DFT results

- SiO2 (amorphous, dried, strained exposed Si, 1.4 free OH/nm²), GeH4 adsorbed, in-plane cell area 1.45 nm²: transition-state theory on HSE06-D3(BJ)//r2SCAN+rVV10 (remark: not checked against measurements; one patch of a glass that a learned potential made; the slab has a lower form) Arrhenius desorption activation energy of the intact molecule at 250 °C 0.30 eV, log10 of the rate coefficient for molecular desorption in s⁻¹ at 150 °C 10.5, log10 of the rate coefficient for molecular desorption in s⁻¹ at 250 °C 11.2, log10 of the rate coefficient for molecular desorption in s⁻¹ at 350 °C 11.6, log10 of the rate coefficient for molecular desorption in s⁻¹ at 450 °C 11.9
- bare W(110), SiH3(NSi2H6) adsorbed on a full inhibitor layer of (dimethylamino)trimethylsilane (bound by SiMe3(NMe2) → SiC5H14N* + ½ H2; 2.0 per nm²), 1.48 nm² cell: transition-state theory on r2SCAN+rVV10 (remark: not checked against measurements; the inhibitors move aside, over an unknown barrier; with estimated vibrations) Arrhenius desorption activation energy of the intact molecule at 250 °C 2.91 eV, base-10 logarithm of the Arrhenius A factor for non-dissociative desorption in s⁻¹ at 250 °C 21.6, log10 of the rate coefficient for molecular desorption in s⁻¹ at 150 °C -13.2, log10 of the rate coefficient for molecular desorption in s⁻¹ at 250 °C -6.5, log10 of the rate coefficient for molecular desorption in s⁻¹ at 350 °C -2.0